DFT results

Task: estimate the PBEsol result for IrLaSi₃(100) (I4mm, #107) (6.4 Å thick layer).
Answer: E_surf 1.44 J/m²

Q: What does PBEsol give for Co₂NiSi₆(100) (Immm, #71) (3.8 Å thick layer)?
A: The E_surf is 1.81 J/m².